First-principles data

r²SCAN gives strontium disilicide (SrSi2) (P6_3/mmc) an electrical resistivity at 300 K of 24.4 μΩ·cm.
r²SCAN gives DyCoGa5 (P4/mmm) an electrical resistivity at 300 K of 13.9 μΩ·cm.